| crystal | space group | case | method | remark | result |
|---|---|---|---|---|---|
| WFe2Ni | No. 123 | - | DFT-LDA | doubtful | elastic constant C44 230.8 GPa; Poisson's ratio (Hill average) 0.275; longitudinal speed of sound in a polycrystal 6.450 km/s; transverse speed of sound in a polycrystal 3.595 km/s; elastic Debye temperature 535.3 K |
| Mg2Hg2SSe3 | P3m1 | - | HSE06 hybrid DFT | - | elastic constant C33 83.80 GPa; elastic constant C44 14.88 GPa; Poisson's ratio (Hill average) 0.352; longitudinal speed of sound in a polycrystal 3.674 km/s; transverse speed of sound in a polycrystal 1.755 km/s; elastic Debye temperature 195.9 K |
| Ti3Sn | Pm-3m | +2.25% shear strain between [110] and [001] | AM05 | doubtful | mean Fermi velocity 1.894 10⁵ m/s |
| CoAg3 | No. 221 | - | MN15-L | - | density of states within about 0.2 eV of the Fermi level 0.364 states/eV per atom; largest spin moment on one atom 2.228 μB |
| NiIrCu6 | P4/mmm | - | PET-OMat-S (machine-learned potential) | - | volume 12.1 Å³/atom |
| Mg2SnSiN4 | No. 82 | (001) in-plane biaxial strain of -3% | vdW-DF2 | - | energy relative to the unstrained cell 13.57 meV/atom; mean in-plane stress, positive in tension -5.764 GPa |
| LuScP2 | No. 166 | - | r2SCAN meta-GGA | - | density of states within about 0.2 eV of the Fermi level 0.098 states/eV per atom |
| La2MoO6 | No. 121 | at p = 3 GPa | r2SCAN meta-GGA | - | onset of strong absorption (10 per μm) 4.507 eV; reflectance at 589 nm 13.46 %; refractive index at 589 nm 2.159; extinction coefficient at 589 nm 0.000; refractive index at 193 nm 2.529; extinction coefficient at 193 nm 1.189 |
| Pd5AuC2 | No. 5 | - | BLYP | - | density of states within about 0.2 eV of the Fermi level 0.331 states/eV per atom |
| Ti5TaRu6 | No. 65 | (100) in-plane biaxial strain of -3% | r2SCAN meta-GGA | - | longest distance from Ru to its first shell of neighbours 2.698 Å; strain normal to the (100) plane 2.531 % |
| C8H7SbSe2 | No. 4 | - | HSE06+D3 | - | computed band gap 1.17 eV |
| Fe2InSe2 | No. 139 | - | DFT (PBEsol) | - | volume 18.9 Å³/atom |